Calculated properties

rev-vdW-DF2 gives the reaction of adsorbed cyclo[CCCH₂CH₂CHCHCH₂CH₂] with adsorbed O to adsorbed cyclo[CCCH₂CH₂CHCHCH₂CH] and OH on Ru(0001) (remark: not checked against measurements) a reaction energy (each species adsorbed separately) of 0.39 eV.